First-principles data

When the (111) surface of Al5Ge (space group Cmmm) is calculated with GGA-PBEsol, the electron work function is 4.10 eV.
We ran r2SCAN+rVV10 on the (10-14) surface of Zr2NiAs2 (space group P63/mmc) (no spin) and found that its electron work function is 4.07 eV.
We ran r²SCAN on the (103) Dy₂PtAl₄Si₂ surface (space group I4/mmm, no. 139) and found that its electron work function is 3.19 eV.
When the (221) Ti₃Si₂ surface (space group P4/mbm, no. 127) is calculated with r²SCAN, the electron work function is 4.23 eV.
When the (111) surface of C49 TiSi2 (space group Cmcm) is calculated with r2SCAN+rVV10, the electron work function is 4.37 eV. Experiment gives TiSi2 (Fddd) a work function of 3.95 eV.
We ran r²SCAN on the (001) Hf₂Ga surface (space group I4/mcm, no. 140) and found that its electron work function is 4.60 eV.
When the (210) Ta₄W surface (space group I4/m, no. 87) is calculated with GGA-PBEsol, the electron work function is 4.55 eV.
When the (10-17) surface of Ca2Al3Si (space group R-3m) is calculated with r²SCAN, the electron work function is 3.21 eV.
When the (101̄0) ThAl₃ surface (space group P6₃/mmc, no. 194) is calculated with r²SCAN, the electron work function is 3.09 eV.
We ran r²SCAN on the (303̄2) Mg₆GaGe₂ surface (space group P6̄2m, no. 189) and found that its electron work function is 3.77 eV.
When the (221) Ti₃SbH surface (space group Pm3̄m, no. 221) is calculated with GGA-PBEsol, the electron work function is 3.88 eV.
When the (010) surface of VCoAl (space group Cmcm) is calculated with r²SCAN, the electron work function is 4.82 eV.
When the (11-22) surface of Fe3GaAl2 (space group P63/mmc) is calculated with r²SCAN, the electron work function is 4.26 eV.
We ran GGA-PBEsol on the (211) surface of Zr4TaAl3 (space group I4/mcm) and found that its electron work function is 3.50 eV.
We ran r²SCAN on the (001) NiCdIn₄ surface (space group I4/mcm, no. 140) (spin-restricted) and found that its electron work function is 4.12 eV.
We ran r²SCAN on the (110) Mg₅Al₂ surface (space group Ibam, no. 72) and found that its electron work function is 3.84 eV.
We ran r²SCAN on the (101̄4) Sc₂BiSe surface (space group R3̄m, no. 166) and found that its electron work function is 3.54 eV.
When the (201) surface of Ca4Ni2CuC5 (space group C2/m) (no spin) is calculated with r²SCAN, the electron work function is 3.22 eV.
When the (131) Ti₅Os surface (space group Cmmm, no. 65) is calculated with r²SCAN, the electron work function is 4.30 eV.
We ran r²SCAN on the (310) TiW surface (space group Fd3̄m, no. 227) and found that its electron work function is 3.70 eV.
When the (101) surface of Sc2FeGa8 (space group P4/mmm) is calculated with r²SCAN, the electron work function is 4.02 eV.
We ran r²SCAN on the (110) LuAg₄ surface (space group I4/m, no. 87) and found that its electron work function is 4.24 eV.
We ran r²SCAN on the (401) Y₅Si₄ surface (space group Cmce, no. 64) and found that its electron work function is 3.57 eV.
When the (101̄0) Fe₆AlGe surface (space group R3̄m, no. 166) is calculated with r²SCAN, the electron work function is 4.30 eV.
When the (012) V₂Mo₁₃ surface (space group P1̄, no. 2) is calculated with r²SCAN, the electron work function is 3.79 eV.
We ran r²SCAN on the (11-2) surface of Hf2CoSi2 (space group C2/m) and found that its electron work function is 4.31 eV.
When the (001) LaIrCu surface (space group Imma, no. 74) is calculated with r²SCAN, the electron work function is 2.97 eV.
When the (211) Ti₂AuBe₂ surface (space group P4/mbm, no. 127) is calculated with r²SCAN, the electron work function is 4.18 eV.
We ran r²SCAN on the (112̄0) Fe₄Rh₃ surface (space group R3̄m, no. 166) and found that its electron work function is 4.74 eV.
When the (101) Zr₂Cu₂In surface (space group P4₂/mnm, no. 136) is calculated with r²SCAN, the electron work function is 4.13 eV.
When the (310) surface of Ta3Sb (space group Pm-3n) is calculated with r2SCAN+rVV10, the electron work function is 4.08 eV.
We ran GGA-PBEsol on the (211) L12 TaRh₃ surface (space group Pm3̄m, no. 221) and found that its electron work function is 4.58 eV.